Simulation summary

compound & symmetry & system & functional & remark & base-10 logarithm of the solid solubility of nitrogen at 100 °C in atoms per matrix atom & base-10 logarithm of the solid solubility of nitrogen at 400 °C in atoms per matrix atom & base-10 logarithm of the solid solubility of nitrogen at 800 °C in atoms per matrix atom \\
\hline
W2C & P-31m & interstitial N, N takes a site of C and pushes that atom out, under 1 bar of N2, if no compound forms & RPBE on rescaled r2SCAN geometries & not checked against measurements; the lowest interstitial has a host atom off its site, which may take a high barrier to reach; in the undisturbed crystal it would dissolve less, bind to vacancies more strongly and perhaps move faster & -23.9 & -15.2 & -11.1 \\